Simulation summary

crystal, system, functional, remark, "energy of molecular adsorption, with negative values meaning bound [eV]"
clean Cu(111), "H2O adsorbed on a full inhibitor layer of benzenethiol (bound by PhSH → C6H5S* + ½ H2; 5.4 per nm²), 1.48 nm² surface unit cell", r2SCAN+rVV10, this method missed its lab check on layers' densities and losses; includes a rearrangement of the surface, -0.05